Calculated properties

[Boltzmann equation in r2SCAN+U] Ni6O7 [P-1] (remark: without scattering by spins): ratio of maximum to minimum directional lattice thermal conductivity at 300 K from the Boltzmann transport equation with r2SCAN+U = 1.26, minimum over directions of the lattice thermal conductivity κl at 300 K from Boltzmann transport using r2SCAN with a Hubbard U correction = 8.30 W m⁻¹ K⁻¹, r2SCAN+U direction-averaged lattice thermal conductivity κL at 300 K = 9.70 W m⁻¹ K⁻¹
[DFT-r2SCAN] LiRu2Si [Fm-3m]: calculated band gap = 0.00 eV
[r2SCAN, of the electrons alone, at long wavelengths] B2Ba2MgO6 [R-3m]: birefringence δ = 0.117, refraction index = 1.809
[Boltzmann equation in r2SCAN] hexagonal LiZnSb [P63mc]: ratio of coherence conductivity κc to total lattice thermal conductivity κL at 300 K (BTE with the r2SCAN functional) = 9.11 %, highest-to-lowest directional ratio of lattice thermal conductivity κl at 300 K obtained by solving the BTE with r2SCAN force constants = 1.20, lowest directional κL at 300 K (r2SCAN, phonon BTE) = 1.98 W m⁻¹ K⁻¹, mean phonon Γ/ω at 300 K (r2SCAN BTE) = 6.21 %, mean phonon thermal conductivity at 300 K calculated with the r2SCAN functional = 2.11 W m⁻¹ K⁻¹